Computed values

1. Ag2CaZn9 (R-3m): DFT-r2SCAN hyperbolic window width 0.00 eV, average interband dielectric loss factor ε″ over the 800–2500 nm band 57
2. SrCaGa4 (Immm): DFT-r2SCAN hyperbolic window width 0.00 eV, average interband dielectric loss factor ε″ over the 800–2500 nm band 14